1. MgTa2O6 in P42/mnm, +1.6% uniaxial strain along [110]: PBEsol (remark: without LO-TO splitting) highest-frequency Γ mode without LO–TO splitting 865 cm-1
2. LiTaOsGe in F-43m: WC electron band mass 0.36 m₀
3. VMo in Pm-3m: PBEsol longitudinal acoustic velocity (polycrystalline average) 6.315 km s⁻¹, S-wave velocity of the polycrystalline material 2.980 km s⁻¹, Debye temperature derived from elastic moduli 414.1 K
4. InAuI2 in C2/m: B1WC cell volume per atom 38.0 Å^3/atom